Computed values

[DFT (r2SCAN)] orthorhombic Al3 Co4 Ge1 (Pmmm): cell volume per atom = 11.5 Å³/atom
[r2SCAN+rVV10] chalcopyrite ZnSiP2: cell volume per atom = 18.8 Å³/atom
[DFT (r2SCAN)] orthorhombic Ge1 Ir1 Sc1 (Pnma): cell volume per atom = 16.7 Å³/atom
[DFT (r2SCAN)] UFe2Si2 (I4/mmm): cell volume per atom = 15.6 Å³/atom
[DFT (r2SCAN)] AcAsO (Cmcm): cell volume per atom = 22.2 Å³/atom
[DFT (r2SCAN)] Pd3Se2 (R32): cell volume per atom = 18.9 Å³/atom
[DFT (r2SCAN)] monoclinic Ni1 S8 V4 (C2/m): cell volume per atom = 16.9 Å³/atom
[DFT (r2SCAN)] orthorhombic Au2 Ba1 Se4 Si1 (I222): cell volume per atom = 27.8 Å³/atom